Computed values

Calculations on TlVO<sub>5</sub>Te in Pna2<sub>1</sub>, orthorhombic with DD-r²SCANH with spin-orbit coupling yield an excess of the least direct gap over the band gap by DD-r2SCANH of 0.02 eV.
With DD-r²SCANH, we obtain for calcium ferrite-type Al<sub>2</sub>CaO<sub>4</sub> an excess of the least direct gap over the band gap by DD-r2SCANH of 0.00 eV.
With DD-r²SCANH with spin-orbit coupling, we obtain for AuRbF<sub>6</sub> in R-3, rhombohedral an excess of the least direct gap over the band gap by DD-r2SCANH of 0.02 eV.
With DD-r²SCANH, we obtain for stishovite (SiO<sub>2</sub>) an excess of the least direct gap over the band gap by DD-r2SCANH of 0.00 eV.
Calculations on Be<sub>4</sub>Sr<sub>3</sub>N<sub>4</sub>Te in P4/nbm, tetragonal with DD-r²SCANH with spin-orbit coupling yield an excess of the least direct gap over the band gap by DD-r2SCANH of 0.27 eV.
Calculations on Cs<sub>2</sub>Mg<sub>2</sub>S<sub>3</sub>O<sub>12</sub> in P2<sub>1</sub>3, cubic with DD-r²SCANH with spin-orbit coupling yield an excess of the least direct gap over the band gap by DD-r2SCANH of 0.01 eV.
With DD-r²SCANH with spin-orbit coupling, we obtain for BiPO<sub>4</sub> in I4<sub>1</sub>/amd, tetragonal an excess of the least direct gap over the band gap by DD-r2SCANH of 0.00 eV.
With DD-r²SCANH with spin-orbit coupling, we obtain for AgRbCl<sub>2</sub> in R-3m, rhombohedral an excess of the least direct gap over the band gap by DD-r2SCANH of 0.33 eV.
Calculations on wurtzite GaP with DD-r²SCANH with spin-orbit coupling yield an excess of the least direct gap over the band gap by DD-r2SCANH of 0.02 eV.
With DD-r²SCANH with spin-orbit coupling, we obtain for V<sub>2</sub>MgSrNa<sub>2</sub>O<sub>8</sub> in P-3m1, trigonal an excess of the least direct gap over the band gap by DD-r2SCANH of 0.07 eV.
With DD-r²SCANH with spin-orbit coupling, we obtain for claudetite II (As<sub>2</sub>O<sub>3</sub>) an excess of the least direct gap over the band gap by DD-r2SCANH of 0.24 eV.
With DD-r²SCANH with spin-orbit coupling, we obtain for ZnMgO<sub>2</sub> in P4/mmm, tetragonal an excess of the least direct gap over the band gap by DD-r2SCANH of 1.22 eV.
Calculations on rhombohedral YOCl with DD-r²SCANH with spin-orbit coupling yield an excess of the least direct gap over the band gap by DD-r2SCANH of 0.50 eV.
With DD-r²SCANH with spin-orbit coupling, we obtain for CuLiO<sub>2</sub> in C2/m, monoclinic an excess of the least direct gap over the band gap by DD-r2SCANH of 0.47 eV.
With DD-r²SCANH with spin-orbit coupling, we obtain for orthorhombic Ba<sub>2</sub>P<sub>2</sub>O<sub>7</sub> an excess of the least direct gap over the band gap by DD-r2SCANH of 0.00 eV.
With DD-r²SCANH with spin-orbit coupling, we obtain for AlHgF<sub>5</sub> in C2/c, monoclinic an excess of the least direct gap over the band gap by DD-r2SCANH of 0.00 eV.
With DD-r²SCANH with spin-orbit coupling, we obtain for PbOF in P2/c, monoclinic an excess of the least direct gap over the band gap by DD-r2SCANH of 0.00 eV.
Calculations on TlCaCl3 in Pnma with DD-r²SCANH with spin-orbit coupling yield an excess of the least direct gap over the band gap by DD-r2SCANH of 0.05 eV.
With DD-r²SCANH with spin-orbit coupling, we obtain for Al<sub>2</sub>Rb<sub>2</sub>As<sub>2</sub>O<sub>7</sub> in R-3m, rhombohedral an excess of the least direct gap over the band gap by DD-r2SCANH of 0.04 eV.
With DD-r²SCANH, we obtain for B<sub>4</sub>O<sub>5</sub>S in P1, triclinic an excess of the least direct gap over the band gap by DD-r2SCANH of 0.23 eV.
With DD-r²SCANH with spin-orbit coupling, we obtain for GaTlF<sub>4</sub> in C2/c, monoclinic an excess of the least direct gap over the band gap by DD-r2SCANH of 0.00 eV.
With DD-r²SCANH, we obtain for SD-Li<sub>2</sub>PO<sub>2</sub>N an excess of the least direct gap over the band gap by DD-r2SCANH of 0.03 eV.
Calculations on LiSi2BO6 in C2 with DD-r²SCANH yield an excess of the least direct gap over the band gap by DD-r2SCANH of 0.36 eV.
Calculations on scheelite-type WPbO<sub>4</sub> with DD-r²SCANH with spin-orbit coupling yield an excess of the least direct gap over the band gap by DD-r2SCANH of 0.12 eV.